| compound | system | theory | Cu-H separation at the saddle point (bond formed in the reaction) [Å] | length of the shortest of 3 scissile Cu-H bonds in the transition-state geometry [Å] | Cu–H separation at the saddle point (longest of 3 bonds broken in the reaction) [Å] | lower bound on the imaginary frequency of the transition state [cm-1] |
|---|---|---|---|---|---|---|
| Cu(111) whose terrace holds 1.1 H atoms per nm² | etch step *Cu + *H → CuH(g) (the Cu is an adatom, and takes H from the terrace), 0.88 nm² supercell | r²SCAN+rVV10 | 1.98 | 1.78 | 1.80 | 36 |